Simulation summary

HfMoS₄ in Pm; PBE+D3(BJ); density of electronic states g(E) within roughly 0.2 eV on either side of the Fermi level 0.536 states/eV per atom
cubic InN, (110) surface plane, 10.7 Å slab; PBE; surface formation energy 1.27 J/m²
Mo₆InAs in Pm3̄; optB88-vdW; density of electronic states g(E) within roughly 0.4 eV on either side of the Fermi level 0.548 states/eV per atom
Zn₂SeTe in Pmn2₁, (100) surface plane, 8.3 Å slab; LDA; IP 5.76 eV
InAl2GaAs3Sb in Cm; SevenNet-l3i5+D3(BJ) (machine-learned potential); volume 25.9 Å^3/atom
SiGeO₄ in Cmmm, (100) surface plane, 12.3 Å slab; revPBE; conduction band minimum below the vacuum level 5.35 eV
RuNiAl2 in P4/mmm, (110) surface, 12.6 Å film; PBE; density of electronic states g(E) within roughly 0.2 eV on either side of the Fermi level 0.474 states/eV per atom
Bi2Te3-type In₂Te₃, ultrathin sheet, layer count 3; LDA; theoretical energy band gap 0.00 eV [experimental value: bulk In2Te3 (α, F-43m): band gap = 1.2 eV (0 K)]
GaAl₂P₃ in P1; HSE06@PBE; theoretical largest energy gap near the Fermi level 2.503 eV; theoretical gap between the highest occupied and lowest unoccupied levels 2.503 eV
Cs₃La₂LuS₆ in C2/m; r2SCAN; mh* (harmonic average over directions) 0.760 m_e; E_mix (ref. CsLuS₂ and CsLaS₂, both R3̄m) 12.01 meV/atom
NbPdSi in Pnma, (001) surface plane, 14.8 Å slab; PBEsol; density of electronic states g(E) within roughly 0.2 eV on either side of the Fermi level 0.669 states/eV per atom
Pt in Fm-3m, Au substituting for Pt, 1 in 27; PBEsol (remark: doubtful); density of electronic states g(E) within roughly 0.4 eV on either side of the Fermi level 1.452 states/eV per atom
α-quartz SiO₂ in P3₂21, (0001) surface plane, 9.1 Å slab; MS2 (remark: doubtful: it includes the strain energy of another functional's geometry); surface formation energy 2.52 J/m² [experimental value: SiO2 (quartz, P3121): mean surface energy = 0.78 J/m² (powder)]
Na2Si2Se5 in Cmcm, neutral Si vacancy (site 1 of 2), 36-atom cell; PW91; theoretical largest energy gap near the Fermi level 1.176 eV; theoretical gap between the highest occupied and lowest unoccupied levels 1.176 eV
Ni₂B in I4/mcm, (101) surface plane, 4.8 Å slab; r2SCAN; E_vac − EF 4.97 eV
ZrTiSi₂ in P2₁/m; LDA (remark: doubtful: it includes the strain energy of another functional's geometry); ΔHf -0.89 eV per atom